Within harmonic transition-state theory on optB88-vdW//rev-vdW-DF2, the SiH3N(CH3)2* → N(CH3)2* + SiH3* step on Si-terminated tetragonal-phase WSi2(112) at an O pre-coverage of 12.9 nm⁻² (supercell area of 1.24 nm²) (remark: the same calculation in rev-vdW-DF2 missed its lab check on clean surfaces' barriers; the surface itself rearranges; may include a further rebuilding of the surface; may be too fast, as any rise to the separated fragments isn't counted) is found to have a log10 of the forward rate constant in s⁻¹ (200 °C) of -5.1, a log10 of the forward rate constant in s⁻¹ (300 °C) of -1.9, a log10 of the forward rate constant in s⁻¹ (400 °C) of 0.3 and a log10 of the reaction probability per collision from the gas (300 °C, if the layer doesn't block it) of -7.6.
Al on Hf's site next to Ti on Hf's site in HfO2 (Pca21) (charge 0, spin 1/2, about C1 symmetry, nucleus: Al with 6 O at 1.88 to 2.03 Å, part of the defect, 1.88 Å from the atom with the most spin) was studied in r2SCAN on HSE06 geometries (remark: a lower, rearranged state exists; the electron may be partly the host's own), where its quadrupole coupling eQVzz/h of ²⁷Al equals -5.41 MHz and its net spin on the atom (in its Voronoi cell) equals -0.009 electrons.
Within B3LYP-D4/C-PCM, Si–O bond cleavage in SiF3-OSn(OH)3 (tin silicate cluster model) by HF2⁻ in aqueous solution (associative pathway, 3 additional explicit waters, etchant concentration 1 mol/L) (remark: this method missed its lab check; another path, with a much lower barrier, may be taken instead; the metal has fewer neighbors than in many solids, so may react far more easily than its film; the metal may hold too few waters; forms with a further bridge, which can be much lower, were left out) is found to have a Gibbs energy rise at 25 °C (between the two points that set ωB97M-V's barrier) of 25.4 kJ/mol.
A Zr atom (in Cl3Zr; bonded to 3 Cl, and to 3 O of the surface) of reacted ZrCl4 (split into Cl3Zr (on In and O) and Cl (on In)) on bixbyite In2O3 exposing an adsorbate-free (111) plane (adsorbate coverage of 0.56 per nm²) was studied in PBEsol ΔSCF on r2SCAN+rVV10 geometries (remark: not checked against measurements; other products may be lower; less sure for a transition metal in a compound), where its core-level Zr 3d5/2 binding-energy shift (relative to Zr bonded to 4 Cl in gaseous ZrCl4) equals -1.93 eV.
the gas-phase DI channel e⁻ + HfF4(C2H4) → 2e⁻ + HfF3(C2H4)⁺ + F was studied in CCSD(T)//ωB97X-D3(BJ) (remark: not checked against measurements), where its thermochemical threshold energy at 0 K equals 13.28 eV.
the IrH(CO)4···SiCl2 reactant complex on the gas-phase insertion pathway to Ir(SiHCl2)(CO)4 (in the singlet electronic state) was studied in ωB97X-D3(BJ), where its entropy at 298 K and 1 bar relative to the separated reactants equals -168.1 J/(mol K) and its total Hirshfeld charge on the first reactant's atoms equals 0.38 e.
Within r2SCAN molecular dynamics, the recoil ejection of N from the surface of β-Si3N4(0001) with NH2 and NH coverages of 6.0 and 6.0 nm⁻² (1.50 nm² slab at 0 K, N launched along the outward normal from 2.10 Å below the top atom, 3 bonds to substrate Si) (remark: not checked against measurements; from the kinematics of one elastic head-on hit from behind, so not a sputtering threshold) is found to have a minimum He ion energy to give the threshold recoil of 18.5 eV, a minimum Ne ion energy to give the threshold recoil of 13.2 eV, a minimum Ar ion energy to give the threshold recoil of 16.6 eV, a minimum Kr ion energy to give the threshold recoil of 26.0 eV, a minimum Xe ion energy to give the threshold recoil of 36.7 eV and a minimum electron energy to give the threshold recoil of 75.9 keV.
An In atom (bonded to 5 O; to 6 O without the defect; 2.88 Å from the defect) at an O vacancy (charge +2; the missing O was bonded to 3 In and 1 Ga; nearest metals Ga at 2.0 Å, In at 2.3 Å, In at 2.4 Å, In at 2.9 Å and In at 3.5 Å) in amorphous In-Ga-Zn oxide (In:Ga:Zn = 10:1:1) was studied in r2SCAN (remark: not checked against measurements; a learned potential made the glass; includes a lasting rearrangement of the glass; without the cell's charged background, about 0.2 eV higher per unit of positive charge; with the core hole its sign may differ), where its initial-state In 1s binding-energy shift (relative to its element's mean in the defect-free film) equals 0.01 eV and its initial-state In 1s binding-energy shift (relative to the same atom without the defect) equals 0.09 eV.
Within HSE06, Zn on Si's site in 3C-SiC (F-43m) (3C polytype, charge -1, spin 1/2, about C3v symmetry, nucleus: C with 4 Si at 1.87 to 1.90 Å, 6.35 Å from the atom with the most spin, mean of 3 alike) is found to have a principal ¹³C hyperfine value (smallest in size) of 2.41 MHz, a principal ¹³C hyperfine value (middle in size) of 2.47 MHz, a principal ¹³C hyperfine value (largest in size) of 6.20 MHz and a core-polarization part of the isotropic ¹³C hyperfine coupling of -1.30 MHz.
Within transition-state theory on rev-vdW-DF2//r2SCAN+rVV10, the reaction Si3H8(g) + H* → SiH3* + Si2H6(g) (exchange with a surface group; the molecule's Si atom gives one of its own H atoms to the leaving group, and takes the surface's) at a surface Si atom on H-terminated Si(001)-(2×1) under +1.5% biaxial strain (2.44 nm² supercell) (remark: not checked against measurements) is found to have a log10 of the rate constant of crossing the barrier in s⁻¹ (from the adsorbed state, 800 °C) of 4.9 and a log10 of the rate constant of crossing the barrier in s⁻¹ (from the adsorbed state, 1000 °C) of 6.3.
Within r2SCAN on HSE06 geometries, the Cd-S pair (Cd_Ga–S_N) in wurtzite GaN (charge +1, spin 1/2, about C1 symmetry, nucleus: Cd with 3 N at 2.10 to 2.21 Å and 1 S at 2.40 Å, part of the defect, 2.21 Å from the atom with the most spin) (remark: the isotropic part lacks core polarization) is found to have an isotropic ¹¹¹Cd hyperfine coupling a of 255 MHz and an axial ¹¹¹Cd hyperfine coupling b (A∥ = a + 2b) of -28.2 MHz.
N on Se's site at the I2 stacking fault on (0001) in CdSe (P63mc) (charge -1) was studied in r2SCAN (VASP) (remark: not checked against measurements; uncertain by about 0.01 eV from the potential step across the fault), where its segregation energy (on the site nearest the fault plane, negative if bound, from the side of the polar fault on which the guest's energy is lower) equals 0.028 eV and its segregation energy (on the lowest site near the fault, negative if bound, from the side of the polar fault on which the guest's energy is lower) equals 0.009 eV.